Calculated properties

| compound | space group | case | functional | remark | surface energy γ [J m-2] |
|---|---|---|---|---|---|
| Fe4CoGa | P4/mmm, no. 123 | (101) face | r2SCAN meta-GGA | - | 2.16 |
| kesterite Ag2ZnSnTe4 | - | (114) face | r2SCAN+rVV10 | perhaps lowered by a distortion | 0.45 |